When trigonal KNaO [P3m1] is calculated with HSE06 (remark: doubtful: the cell and its end members may not have kept one structure), the Na2O–K2O mixing energy (P-3m1 endmembers as reference) is -6.457 meV atom⁻¹. When trigonal ordered K0.25Na1.75O [P3m1] is calculated with B3PW91, the Na2O–K2O mixing energy (P-3m1 endmembers as reference) is -1.552 meV atom⁻¹.